{"formula": "otherwise clean Si(001)-(2×1) with one P substituent in the nearest equivalent top site unbonded to the site", "case": "reaction SiH2Cl* → SiH2* + Cl* (decomposition of an adsorbed fragment; the group's Cl moves to a surface Si atom that is three or more bonds from its site, and its Si atom bonds to a surface Si atom that is two bonds from its site) at the two atoms of one dimer (Si-SiH2Cl and Si-Cl), 2.36 nm² cell", "xc": "transition-state theory on HSE06-D3(BJ)//r²SCAN+rVV10", "remark": "r2SCAN+rVV10 missed its lab check on barriers; a state with two lone dangling bonds may have a lower, spin-polarized form; may be too high, as neighbouring dimers tilt alike at a saddle; the reference surface relaxed to a lower form", "log10 of the rate constant of crossing the barrier in s⁻¹ (400 °C)": 6.7, "log10 of the rate constant of crossing the barrier in s⁻¹ (600 °C)": 7.9, "log10 of the rate constant of crossing the barrier in s⁻¹ (800 °C)": 8.6, "log10 of the rate constant of crossing the barrier in s⁻¹ (1000 °C)": 9.1}